Formula & Space group & Functional & Result \\
\hline
Sr2ZnSbO6 & I4/m & r2SCAN & magnetisation 0.092 T; spin polarisation at Fermi level -94 % \\
FeRhIrGa & F-43m & r2SCAN & magnetisation 0.99 T; spin polarisation at Fermi level -42 % \\
ZrNi$_4$Rh & #216 & r2SCAN & magnetisation 0.30 T; spin polarisation at Fermi level -51 % \\
Cs$_3$P$_2$ & #15 & r²SCAN+rVV10 & magnetisation 0.062 T; spin polarisation at Fermi level -100 % \\
La4GeBiN & Cmcm & r²SCAN+rVV10 & magnetisation 0.075 T; spin polarisation at Fermi level 42 % \\
Np$_2$AsH$_2$Se & #164 & r2SCAN & magnetisation 0.78 T; spin polarisation at Fermi level 100 % \\
NaLiPuCl6 & P-31c & r²SCAN+U & magnetisation 0.20 T \\
Li3MnBr6 & P21/c & r²SCAN+U+rVV10 & magnetisation 0.19 T \\
C20H16MnN6O10 & P-1 & r²SCAN+rVV10 & magnetisation 0.12 T \\
V$_2$Ru$_3$Ga & #123 & r2SCAN & magnetisation 0.10 T; spin polarisation at Fermi level 45 % \\
Gd$_2$PdPt$_3$Sn$_2$ & #156 & r2SCAN & magnetisation 1.02 T; spin polarisation at Fermi level -5 % \\
Sr2La4Mg2RuO12 & P4/nmm & r2SCAN & magnetisation 0.082 T; spin polarisation at Fermi level -98 % \\
KFe$_3$(SO$_4$)$_2$(OH)$_6$ & #166 & r²SCAN+U & magnetisation 0.22 T \\
YbRhF$_6$ & #225 & r2SCAN & magnetisation 0.084 T \\
Li$_2$YbNb$_2$O$_7$ & #44 & r2SCAN & magnetisation 0.020 T; spin polarisation at Fermi level -87 % \\
Rb3Cu2InF9 & C2/m & r2SCAN & magnetisation 0.051 T; spin polarisation at Fermi level -100 % \\